1. aqueous cleavage of the Si-Si bond of SiH(OSiH3)2-SiH3 (a cluster model of silicon's native oxide) by HF2⁻ with NH4⁺, 3 further explicit waters, etchant at 1 mol/L, its parts already together, associative path: r2SCAN-D4/SMD//B3LYP-D4 (remark: this method missed its lab check; the change with temperature is unreliable; B3LYP-D4 and ωB97M-V disagree, so the saddle may be misplaced) log10 of the per-bond transition state theory rate in s⁻¹ at 80 °C with 1 M preformed etchant complex 0.7